methylated amorphous SiO₂ with 2.8 Si-CH₃/nm² and 1.4 OH/nm² (model of SiOCH), reaction O-H* + HfCp(OMe)3 → O-Hf(C5H5)(OMe)2* + MeOH (HfCp(OMe)3 = (cyclopentadienyl)trimethoxohafnium), surface cell area 1.45 nm² by r²SCAN+rVV10 (remark: one patch of a glass that a learned potential made; the slab may have a lower form) → newly formed Hf-O bond length in the product 1.97 angstrom
a-WO₃ with 4.1 OH/nm² (W native oxide model), reaction HfCp(OMe)3 → Hf(C5H5)(OMe)2* + OMe* (HfCp(OMe)3 = (cyclopentadienyl)trimethoxohafnium), surface cell area 1.46 nm² by r²SCAN+rVV10 (remark: one patch of a glass that a learned potential made; other bonds change too) → newly formed Hf-O bond length in the product 2.25 angstrom, newly formed O-W bond length in the product 1.86 angstrom
hydroxylated m-HfO₂(001) with 7.6 bridging OH groups per nm², reaction O-H* + (O)2Hf(NMe2)2* → (O)3Hf(NMe2)* + HNMe2 (later ligand exchange; following O-H* + Hf(NMe2)4 → O-Hf(NMe2)3* + HNMe2 and then O-H* + O-Hf(NMe2)3* → (O)2Hf(NMe2)2* + HNMe2; the grafted Hf is bonded to three O of the surface), 1.06 nm² supercell by r²SCAN+rVV10 (remark: may be largely strain) → new Hf-O bond length in the product 1.94 angstrom